First-principles data

transition-state theory on rev-vdW-DF2//r2SCAN+rVV10 predicts that the reaction [C6H6N]* + AlHMe2 → Me* + [C6H6N]AlHMe* (AlHMe2 = hydridodimethylaluminium) at a full inhibitor layer of aniline (bound by aniline → C6H6N* + ½ H2; 4.5 per nm²), less one molecule per cell, on bare TiN(100) slab (1.78 nm² supercell, gas pressure 10 Pa) (remark: not checked against measurements; a lower path may exist; from a constrained structure, not a true saddle; in the adsorbed product the ligand only bridges to the surface; its electronic state is in doubt; the product can fall back, so it assumes a further step that takes 1 s; the top may be a constrained point on the way into the layer; the top of the way in, as none of the reaction's own was located; with estimated vibrations) has a log10 of the net rate per site in s⁻¹ at 150 °C, for this reaction in the absence of competing ones of -6.7, a log10 of the net rate per site in s⁻¹ at 250 °C, for this reaction in the absence of competing ones of -5.5 and a log10 of the net rate per site in s⁻¹ at 350 °C, for this reaction in the absence of competing ones of -6.2.
transition-state theory on rev-vdW-DF2//r2SCAN+rVV10 predicts that the reaction [C6H6N]* + HfCp2Me2 → Me* + [C6H6N]Hf(C5H5)2Me* (HfCp2Me2 = bis(cyclopentadienyl)dimethylhafnium) at a full inhibitor layer of aniline (bound by aniline → C6H6N* + ½ H2; 2.7 per nm²) on clean W(110) (1.48 nm² supercell, gas pressure 10 Pa) (remark: not checked against measurements; from a constrained structure, not a true saddle; its electronic state is in doubt; the product can fall back, so it assumes a further step that takes 1 s; with estimated vibrations) has a log10 of the net rate per site in s⁻¹ at 150 °C, for this reaction in the absence of competing ones of -4.4, a log10 of the net rate per site in s⁻¹ at 250 °C, for this reaction in the absence of competing ones of -6.8 and a log10 of the net rate per site in s⁻¹ at 350 °C, for this reaction in the absence of competing ones of -8.4.
RPBE//r2SCAN+rVV10 gives the reaction C2H5S* → C2H5* + S* at a full inhibitor layer of diethyl disulfide (bound by Et2S2 → 2 C2H5S*; 2.7 per nm²) on bare Cu(111) (1.48 nm² cell) (remark: r2SCAN+rVV10 missed its lab check on layers' densities and losses) an activation energy Ea of 1.39 eV.
transition-state theory on HSE06-D3(BJ)//r2SCAN+rVV10 gives the reaction [C3H3N2]H* + Hf(NMe2)4 → [C3H3N2]Hf(NMe2)3* + HNMe2 (Hf(NMe2)4 = tetrakis(dimethylamido)hafnium) at a full inhibitor layer of imidazole (bound by imidazole + OH* → C3H3N2* + H2O; 3.3 per nm²) on a-HfO2 (6.7 OH/nm²) (1.19 nm² supercell, gas pressure 10 Pa) (remark: not checked against measurements; one patch of a glass that a learned potential made; with estimated vibrations) a log10 of the net rate per site in s⁻¹ at 150 °C, for this reaction in the absence of competing ones of 4.1, a log10 of the net rate per site in s⁻¹ at 250 °C, for this reaction in the absence of competing ones of 4.0 and a log10 of the net rate per site in s⁻¹ at 350 °C, for this reaction in the absence of competing ones of 3.1.
HSE06-D3(BJ)//r2SCAN+rVV10 gives bis(cyclopentadienyl)dihydridomolybdenum adsorbed on a full inhibitor layer of acetic acid (bound by AcOH + OH* → C2H3O2* + H2O; 3.4 per nm²) on amorphous SiO2 with 4.1 OH per nm² (1.45 nm² cell) (remark: not checked against measurements; one patch of a glass that a learned potential made; the slab has a lower form) an energy of molecular adsorption, with negative values meaning bound of -0.79 eV.
transition-state theory on rev-vdW-DF2//r2SCAN+rVV10 gives tris(acetylacetonato)rhodium adsorbed on clean Ru(0001) (1.57 nm² supercell, gas pressure 10 Pa) (remark: this method missed its lab check on desorption; crowded by its periodic images; the adsorbed molecule has a nearly broken bond) a log10 of the equilibrium fractional coverage by the intact molecule at 250 °C, ignoring reactions of 0.0.